Computed values

DFT-r2SCAN predicts that Ru6Ag7Ge2Si3 [P4/mmm] has a crystal density of 10.00 g cm⁻³, an energy relative to the most stable decomposition products of 70 meV per atom, a cohesive energy Ec of 4.63 eV atom⁻¹ and a DOS at EF of 0.36 per eV per atom.
r2SCAN+U gives bunsenite (NiO) a crystal density of 6.78 g cm⁻³ and an energy relative to the most stable decomposition products of -93 meV per atom. When it is measured, the density is 6.85 g/cm³ (halite, calculated from molar volume).
DFT-r2SCAN gives Ni3Ge2 [P-6m2] a crystal density of 8.37 g cm⁻³, an energy relative to the most stable decomposition products of 48 meV per atom, a cohesive energy Ec of 4.57 eV atom⁻¹ and a DOS at EF of 0.43 per eV per atom.
r2SCAN+rVV10 gives InW2O6 [Fm-3m] a crystal density of 8.25 g cm⁻³, an energy relative to the most stable decomposition products of 130 meV per atom, a cohesive energy Ec of 6.06 eV atom⁻¹ and a DOS at EF of 0.32 per eV per atom.
DFT-r2SCAN gives MnAuSn [F-43m] a crystal density of 9.64 g cm⁻³, an energy relative to the most stable decomposition products of -28 meV per atom, a cohesive energy Ec of 3.56 eV atom⁻¹ and a DOS at EF of 0.28 per eV per atom.
DFT-r2SCAN predicts that Co3BeSi4 [R3] has a crystal density of 5.84 g cm⁻³, a cohesive energy Ec of 4.81 eV atom⁻¹ and a DOS at EF of 0.332 per eV per atom.
DFT-r2SCAN predicts that Ti4N3 [Pm-3m] has a crystal density of 5.17 g cm⁻³, an energy relative to the most stable decomposition products of 109 meV per atom, a cohesive energy Ec of 6.38 eV atom⁻¹ and a DOS at EF of 0.61 per eV per atom.
DFT-r2SCAN gives SrCaO2 [R-3m] a crystal density of 4.30 g cm⁻³ and a cohesive energy Ec of 5.45 eV atom⁻¹.